Calculated properties

| crystal | space group | case | functional | remark | result | measured |
|---|---|---|---|---|---|---|
| BaZn2GeSi | I4mm | - | DFT-r2SCAN | - | enthalpy of formation -0.4 eV atom⁻¹ | - |
| rhombohedral Al4Pt3Pd | R3, rhombohedral | - | DFT-r2SCAN | metallic, and in good metals electrons carry most of the heat | K/G 2.35; speed of sound (longitudinal) 5.16 km s⁻¹; shear wave velocity 2.69 km s⁻¹; average acoustic velocity 3.01 km s⁻¹; θD 368 K; κL,min 0.99 W/(m K) | - |
| AgCrSnS3 | Cmcm | - | DFT-r2SCAN | - | calculated minimum direct energy gap 0.83 eV; calculated Eg^SOC 0.59 eV | - |
| orthorhombic Al2Pd5 | Ibam, orthorhombic | - | DFT-r2SCAN | - | shortest Pd–Al bond length 2.46 Å | - |
| Ca2SnGe2 | P4/mbm | - | DFT-r2SCAN | - | average atomic basin volume of calcium from Bader analysis 14.6 Å^3; average atomic basin volume of tin from Bader analysis 33.8 Å^3; average atomic basin volume of germanium from Bader analysis 29.7 Å^3 | - |
| cubic AlTlCs2H6 | Fm-3m, cubic | - | r2SCAN + SOC | - | valence-band spin splitting 0.00 meV; valence-band spin-splitting coefficient α 0.00 eV Å; conduction-band spin splitting 0.00 meV; spin-splitting parameter α of the conduction band 0.00 eV Å | - |
| Ca3Cr2Ti3O12 | Ia-3d | - | r2SCAN+U | - | elastic shear modulus 69.1 GPa; E 177 GPa; Poisson's ratio 0.28; mass density 3.85 g/cm^3; bulk modulus −V(∂P/∂V) 132 GPa; universal anisotropy index A^U 0.08 | - |
| orthorhombic AlNi2YSr2O7 | Ima2, orthorhombic | - | r2SCAN+U | - | E(VB) − E(VB−1) in the spin channel of the valence-band maximum 0.00 eV | - |
| Ca2PdCu4Ge3 | P-4m2 | - | DFT-r2SCAN | - | plasma energy ħω_p 4.83 eV; RMS Fermi velocity 6.36 ×10⁵ m/s; product of resistivity and mean free path 13.9 ×10⁻¹⁶ Ω m²; minimum plasma energy ħω_p 2.54 eV; Drude plasma energy (maximum over directions) 5.64 eV; resistivity × MFP along the best axis 10.4 ×10⁻¹⁶ Ω m² | - |
| KMo2S4 | P2 | - | DFT-r2SCAN | - | me* 1.30 m₀ | - |
| monoclinic LaBaO2I | P21/m, monoclinic | - | r2SCAN+rVV10 | - | n-type DOS effective mass 0.46 m₀; NC (300 K) 7.7e+18 cm⁻³; energy separation to the next conduction band 0.49 eV; mh* 3.0 m₀; m*_DOS,h 6.8 m₀; NV (300 K) 4.5e+20 cm⁻³ | - |
| orthorhombic RhTi3 | Cmcm, orthorhombic | - | DFT-r2SCAN | - | enthalpy of formation -0.5 eV atom⁻¹ | - |
| tetragonal IrRuLa2P2O2 | P-4m2, tetragonal | - | DFT-r2SCAN | - | imaginary part of the interband dielectric function at 3 eV 8.6; imaginary part of the interband dielectric function at 5 eV 5.5 | - |
| monoclinic XeNO3F (xenon fluoride nitrate) | P21/c, monoclinic | - | r2SCAN+rVV10 shifted to the HSE06 gap | - | direct optical absorption onset E_onset at 1 μm⁻¹ 4.49 eV; calculated absorption threshold measured from the band-gap energy 0.06 eV; direct optical absorption onset E_onset at 10 μm⁻¹ 4.59 eV; direct absorption coefficient at 589 nm 0.00 per μm; ideal solar cell efficiency for a 0.5 μm thick absorber with direct absorption only 0.0 % | - |
| filled β-Mn-type Rh2Mo3N | - | - | DFT-r2SCAN | - | unscreened free-carrier plasma energy ħω_p 2.13 eV; energy of the lowest plasmon mode 11.53 eV; −ε1/ε2 at 633 nm 0.10; solar absorptance αs (opaque) 32 %; luminous transmittance T_lum for a 10 nm thin film 9 %; average imaginary part of the interband relative permittivity (800–2500 nm) 70 | - |
| Cs4LaAc3Se8 | R-3m | - | r2SCAN+rVV10 | - | shortest La–Se bond length 3.06 Å; shortest Ac–Se bond length 3.12 Å; shortest Cs–Se bond length 3.63 Å | - |
| Pr7Pt3 | P63mc | - | DFT-r2SCAN | - | shortest Pr–Pt bond length 2.93 Å | - |
| triclinic C8H28Cl8N4O2Sn | P-1, triclinic | - | r2SCAN+rVV10 shifted to the HSE06 gap | - | direct optical absorption onset E_onset at 1 μm⁻¹ 4.67 eV; calculated absorption threshold measured from the band-gap energy 0.14 eV; direct optical absorption onset E_onset at 10 μm⁻¹ 4.91 eV; direct absorption coefficient at 589 nm 0.00 per μm; ideal solar cell efficiency for a 0.5 μm thick absorber with direct absorption only 0.0 % | - |
| Tm3Ir3Ga8 | Immm | - | DFT-r2SCAN | - | average imaginary part of the interband relative permittivity (800–2500 nm) 31 | - |
| monoclinic CaTiO5P | C2/c, monoclinic | - | r2SCAN+U | - | total magnetic moment per atom 0.0 Bohr magnetons per atom | - |
| trigonal CuNiCo | P3m1, trigonal | - | DFT-r2SCAN | - | width of the hyperbolic region 0.00 eV; average imaginary part of the interband relative permittivity (800–2500 nm) 61 | - |
| orthorhombic ReBa3O5Cl2 | Cmcm, orthorhombic | - | DFT-r2SCAN | - | size of the spin moment per rhenium atom with spin-orbit interaction included 0.33 μB | - |
| triclinic RhCu3F8 | P1, triclinic | - | r2SCAN+U | - | volume per atom 13 Å³/atom | - |
| baylissite (K2Mg(CO3)2·4H2O) | - | - | r2SCAN+rVV10 | - | distance to the convex hull 0.0 meV atom⁻¹; cohesive energy 4.46 eV atom⁻¹; mass density 2.14 g/cm^3 | density = 2.01 g/cm³ (baylissite) |
| MnBPO4(OH)2 | P3121 | - | r2SCAN+U shifted to the HSE06 gap | - | n(0) 1.61; high-frequency dielectric constant ε∞ 2.60; index of refraction n for 589 nm light 1.63; Δn (long-wavelength limit) 0.017; birefringence (λ = 589 nm) 0.017; Abbe number Vd 78 | - |
| trigonal CoCu2La3O9 | P-3m1, trigonal | - | r2SCAN+U | - | mass density 7.29 g/cm^3 | - |
| monoclinic AlZn2Pd8 | C2/m, monoclinic | - | DFT-r2SCAN | - | stiffness coefficient c44 69.7 GPa; stiffness coefficient c55 29.8 GPa; stiffness coefficient c66 70.9 GPa; stiffness coefficient c15 -25.7 GPa; stiffness coefficient c25 1.9 GPa; stiffness coefficient c35 21.0 GPa | - |
| orthorhombic BaLi2P4 | Fddd, orthorhombic | - | DFT-r2SCAN | - | stiffness coefficient c44 13.7 GPa; stiffness coefficient c55 35.7 GPa; stiffness coefficient c66 39.4 GPa | - |
| La5RuAg4 | P4/mmm | 99Ru Mössbauer spectrum | DFT-r2SCAN | - | δ(Ru) relative to metallic Ru 0.02 mm/s; eQV_zz(Ru) 0.06 mm/s; zz component of the Ru electric-field-gradient tensor in its principal axis system 0.78 ×10²¹ V/m²; η of the EFG at Ru 0.00 | - |
| tetragonal Au2Ag2Sb | P4/mbm, tetragonal | - | DFT-r2SCAN | - | Sb 5p electron count per atom (filled states) 3.4; EF-referenced center of mass of the occupied Sb 5p partial DOS -3.45 eV | - |
| triclinic FrCoS2O8 | P-1, triclinic | - | r2SCAN+U | - | electron effective mass at 2° from [110] 32 m₀ | - |
| trigonal Zn4Au9Ag2 | P-3m1, trigonal | - | DFT-r2SCAN | - | average imaginary part of the interband relative permittivity (800–2500 nm) 34 | - |